Computed values

crystal; system; method; remark; result
SiO2 on (001) silicon; Si dangling bond (backed by three Si, a centre of the Pb family) near the interface, 0.9 Å into the Si from interface 1, total charge 0, reaction: Si-H + H2O → Si-OH + H2; HISS; "one path at one site in one model; the reactants have a lower arrangement; not checked against measurements"; "forward reaction barrier 1.52 eV; reaction energy -0.61 eV"
•Si≡O3 defect near the interface of SiO2 on Si-strained Si0.75Ge0.25(001); 3.6 Å into the amorphous SiO2 from interface 2, total charge 0, reaction: Si-H + H2S → Si-SH + H2; RPBE; "one path at one site in one model; not checked against measurements"; forward reaction barrier 1.56 eV